DFT results

1. (010) surface of fluorinated β-Ga2O3, 11.6 F atoms/nm², ligand transfer F* + AlCl(CH3)2 → CH3* + AlFCl(CH3), which hands CH3 to a top Ga atom (originally bonded to 3 F and 2 O; already with 1 CH3 in place of as many F), periodic surface cell, 1.37 nm² in area: HSE06-D3(BJ)//r2SCAN+rVV10 (remark: not checked against measurements; the surface is metastable, as it has a lower form) most strongly bound state energy found, relative to the isolated reactants -3.29 eV
2. fluorinated wurtzite ZnO (10-10) surface with an F coverage of 11.9 nm⁻², ligand transfer F* + HI → I* + HF, which hands I to a top Zn atom (originally bonded to 4 F and 1 O), periodic surface cell, 1.34 nm² in area: r2SCAN+rVV10 (remark: not checked against measurements; the surface is metastable, as it has a lower form) most strongly bound state energy found, relative to the isolated reactants -1.56 eV, reaction energy from the most strongly bound state found to the separated products 0.67 eV